DFT results

aqueous [MoO2(C2HO4)2(H2O)], distorted octahedral, singlet, ligand bound by 3 carboxyl O, protonated at carboxyl O ×2; ligand, in any protonation state: oxalate
functional: ωB97M-V/SMD//B3LYP-D4 with no outer waters
minimum WBI of the Mo–O bonds to the ligand's carboxyl donor atoms: 0.20
largest Wiberg bond index between Mo and a carboxyl O of the ligand: 0.53
Mo–O(oxo) WBI: 1.85
Wiberg bond order between Mo and coordinated water: 0.21